First-principles data

formula	functional	remark	result
lone Ni adatom on stepped Zr(0001) at the B step (triangular microfacet)	RPBE	the same calculation in r2SCAN+rVV10 missed its lab check on barriers; the adatom is metastable, as it's lower once it enters or rearranges the surface; the program warned about an electronic state; the slab's magnetism may be an artefact	hopping barrier on the upper terrace 0.173 eV; hopping barrier along the step's foot 0.078 eV; barrier for descending the step by a hop, from its upper edge 1.213 eV; Ehrlich-Schwoebel barrier by a hop (descent saddle less terrace saddle) 1.030 eV; barrier for descending the step by exchange, from its upper edge 0.376 eV; Ehrlich-Schwoebel barrier by exchange (descent saddle less terrace saddle) 0.192 eV
lone Fe adatom on stepped Ir(111) at the B step (triangular microfacet)	r2SCAN+rVV10	this method missed its lab check on barriers	hopping barrier on the upper terrace 0.260 eV; hopping barrier along the step's foot 0.630 eV; barrier for descending the step by a hop, from its upper edge 0.523 eV; Ehrlich-Schwoebel barrier by a hop (descent saddle less terrace saddle) 0.320 eV; barrier for descending the step by exchange, from its upper edge 0.775 eV; Ehrlich-Schwoebel barrier by exchange (descent saddle less terrace saddle) 0.573 eV
a single Hf adatom at a close-packed step of Pt(100)	RPBE	the same calculation in r2SCAN+rVV10 missed its lab check on barriers; the adatom is metastable, as it's lower once it enters or rearranges the surface	hopping barrier on the upper terrace 1.500 eV; hopping barrier along the step's foot 0.809 eV; barrier for descending the step by a hop, from its upper edge 1.782 eV; Ehrlich-Schwoebel barrier by a hop (descent saddle less terrace saddle) 0.574 eV; barrier for descending the step by exchange, from its upper edge 0.381 eV; Ehrlich-Schwoebel barrier by exchange (descent saddle less terrace saddle) -0.827 eV
lone Ir adatom at a square-microfaceted A step on Ti(0001)	RPBE	the same calculation in r2SCAN+rVV10 missed its lab check on barriers; the adatom is metastable, as it's lower once it enters or rearranges the surface	hopping barrier on the upper terrace 0.302 eV; hopping barrier along the step's foot 0.504 eV; barrier for descending the step by exchange, from its upper edge 0.583 eV; Ehrlich-Schwoebel barrier by exchange (descent saddle less terrace saddle) 0.153 eV
single Ta adatom at a close-packed step of Nb(110)	r2SCAN+rVV10	this method missed its lab check on barriers; the program warned about an electronic state; the slab's magnetism may be an artefact	hopping barrier on the upper terrace 0.353 eV; Ehrlich-Schwoebel barrier by a hop (descent saddle less terrace saddle) 1.327 eV; Ehrlich-Schwoebel barrier by exchange (descent saddle less terrace saddle) -0.301 eV
lone Au adatom on stepped Ru(0001) at the B step (triangular microfacet)	PBEsol	the same calculation in r2SCAN+rVV10 missed its lab check on barriers	hopping barrier on the upper terrace 0.126 eV; hopping barrier along the step's foot 0.538 eV; barrier for descending the step by a hop, from its upper edge 0.424 eV; Ehrlich-Schwoebel barrier by a hop (descent saddle less terrace saddle) 0.309 eV
lone Hf adatom at a square-microfaceted A step on Rh(111)	PBEsol	the same calculation in r2SCAN+rVV10 missed its lab check on barriers	hopping barrier on the upper terrace 0.319 eV; hopping barrier along the step's foot 0.451 eV; barrier for descending the step by a hop, from its upper edge 0.998 eV; Ehrlich-Schwoebel barrier by a hop (descent saddle less terrace saddle) 0.985 eV; barrier for descending the step by exchange, from its upper edge 0.412 eV; Ehrlich-Schwoebel barrier by exchange (descent saddle less terrace saddle) 0.399 eV
lone In adatom at a square-microfaceted A step on Cu(111)	r2SCAN+rVV10	this method missed its lab check on barriers	hopping barrier on the upper terrace 0.034 eV; hopping barrier along the step's foot 0.154 eV; barrier for descending the step by a hop, from its upper edge 0.282 eV; Ehrlich-Schwoebel barrier by a hop (descent saddle less terrace saddle) 0.261 eV; barrier for descending the step by exchange, from its upper edge 0.405 eV; Ehrlich-Schwoebel barrier by exchange (descent saddle less terrace saddle) 0.385 eV
a single Ru adatom at a B step (with a triangular microfacet) of Hf(0001)	PBEsol	the same calculation in r2SCAN+rVV10 missed its lab check on barriers; the adatom is metastable, as it's lower once it enters or rearranges the surface	hopping barrier on the upper terrace 0.286 eV; hopping barrier along the step's foot 0.073 eV; barrier for descending the step by a hop, from its upper edge 1.761 eV; Ehrlich-Schwoebel barrier by a hop (descent saddle less terrace saddle) 1.312 eV; barrier for descending the step by exchange, from its upper edge 0.313 eV; Ehrlich-Schwoebel barrier by exchange (descent saddle less terrace saddle) -0.136 eV
lone Sb adatom at a square-microfaceted A step on Re(0001)	RPBE	the same calculation in r2SCAN+rVV10 missed its lab check on barriers	hopping barrier on the upper terrace 0.070 eV; hopping barrier along the step's foot 0.822 eV; barrier for descending the step by a hop, from its upper edge 0.286 eV; Ehrlich-Schwoebel barrier by a hop (descent saddle less terrace saddle) 0.220 eV; barrier for descending the step by exchange, from its upper edge 0.717 eV; Ehrlich-Schwoebel barrier by exchange (descent saddle less terrace saddle) 0.651 eV
a single Mg adatom at an A step (with a square microfacet) of Ag(111)	r2SCAN+rVV10	this method missed its lab check on barriers	hopping barrier on the upper terrace 0.043 eV; hopping barrier along the step's foot 0.228 eV; barrier for descending the step by a hop, from its upper edge 0.332 eV; Ehrlich-Schwoebel barrier by a hop (descent saddle less terrace saddle) 0.320 eV; barrier for descending the step by exchange, from its upper edge 0.285 eV; Ehrlich-Schwoebel barrier by exchange (descent saddle less terrace saddle) 0.273 eV
a single Hf adatom at a B step (with a triangular microfacet) of Pd(111)	RPBE	the same calculation in r2SCAN+rVV10 missed its lab check on barriers; the adatom is metastable, as it's lower once it enters or rearranges the surface; the slab's magnetism may be an artefact	hopping barrier on the upper terrace 0.056 eV; hopping barrier along the step's foot 0.300 eV; barrier for descending the step by a hop, from its upper edge 1.253 eV; Ehrlich-Schwoebel barrier by a hop (descent saddle less terrace saddle) 1.197 eV; barrier for descending the step by exchange, from its upper edge 0.053 eV; Ehrlich-Schwoebel barrier by exchange (descent saddle less terrace saddle) -0.003 eV
a single Mg adatom at an A step (with a square microfacet) of Os(0001)	r2SCAN+rVV10	this method missed its lab check on barriers	hopping barrier on the upper terrace 0.080 eV; hopping barrier along the step's foot 0.397 eV; barrier for descending the step by a hop, from its upper edge 0.127 eV; Ehrlich-Schwoebel barrier by a hop (descent saddle less terrace saddle) 0.248 eV
lone Fe adatom at a square-microfaceted A step on Au(111)	PBEsol	the same calculation in r2SCAN+rVV10 missed its lab check on barriers; the adatom is metastable, as it's lower once it enters or rearranges the surface	hopping barrier on the upper terrace 0.102 eV; hopping barrier along the step's foot 0.673 eV; barrier for descending the step by a hop, from its upper edge 0.576 eV; Ehrlich-Schwoebel barrier by a hop (descent saddle less terrace saddle) 0.408 eV; barrier for descending the step by exchange, from its upper edge 0.040 eV; Ehrlich-Schwoebel barrier by exchange (descent saddle less terrace saddle) -0.128 eV
a single Hf adatom at a close-packed step of fcc Co(100)	RPBE	the same calculation in r2SCAN+rVV10 missed its lab check on barriers; the adatom is metastable, as it's lower once it enters or rearranges the surface	hopping barrier on the upper terrace 0.467 eV; hopping barrier along the step's foot 0.202 eV; barrier for descending the step by a hop, from its upper edge 1.149 eV; Ehrlich-Schwoebel barrier by a hop (descent saddle less terrace saddle) 0.808 eV; barrier for descending the step by exchange, from its upper edge 0.515 eV; Ehrlich-Schwoebel barrier by exchange (descent saddle less terrace saddle) 0.173 eV